Calculated properties

crystal, symmetry, system, method, remark, result
D019 GaFe₃, "P6₃/mmc, No. 194", "(10-10) slab, thickness t = 8.8 Å", r2SCAN meta-GGA, -, density of states within about 0.2 eV of the Fermi level 0.676 states/eV per atom; spin polarisation near the Fermi level -34.06 %; largest spin moment on one atom 2.759 μB
MoIr3, P63/mmc, -, mBEEF, -, density of states within about 0.2 eV of the Fermi level 0.564 states/eV per atom
SnAuSb₂, "I-42d, No. 122", -, r2SCAN meta-GGA, -, density of states within about 0.4 eV of the Fermi level 0.431 states/eV per atom
ordered TaW₀.₅Mo₀.₅Se₄, "P3m1, No. 156", "I_{Se} (site 1 of 8), sublattice concentration 1/24", SevenNet-0 (machine-learned potential), doubtful: it includes the strain energy of another functional's geometry, substitution energy 0.6 eV
Y₂C, "Fd-3m, No. 227", "(001) slab, thickness t = 12.8 Å", MS0, -, density of states within about 0.2 eV of the Fermi level 0.507 states/eV per atom
Al₂Ir₃Mo, "P4/mmm, No. 123", "(110) slab, thickness t = 8.1 Å", vdW-DF3-opt1, -, density of states within about 0.2 eV of the Fermi level 0.724 states/eV per atom
AuVNb, "Cmmm, No. 65", -, HSE06 hybrid DFT, -, energy of formation -0.1 eV/atom
Cu₂MgSiS₄, "Pmn2₁, No. 31", "Ge_{Si}, sublattice concentration 1/4", r2SCAN+rVV10, -, substitution energy 1.0 eV
Al₅Fe₆Mn, -, "(010) slab, ~12 Å slab cut parallel to {110} of the cubic parent structure, with Sn occupying the outermost Al sites", r2SCAN meta-GGA, -, net moment 1.1 μB/atom
GaIrBa₂N, "P4/mmm, No. 123", -, r2SCAN meta-GGA, doubtful: the cell's symmetry or starting geometry may have kept it from a lower structure, density of states within about 0.4 eV of the Fermi level 0.575 states/eV per atom
ordered Hf₀.₅Zr₀.₅S₁.₅Te₀.₅, "P2/m, No. 10", "Nb_{Hf} (4-fold site), sublattice concentration 1/4", r2SCAN+D3(BJ)-ATM, -, substitution energy 2.0 eV
HfZnN₂, "P3m1, No. 156", "Si_{N} (6-fold site), sublattice concentration 1/18", DD-RSH-CAM, -, calculated gap between filled and empty levels 1.128 eV; net spin moment of the cell 1 μB; largest spin moment on one atom 0.234 μB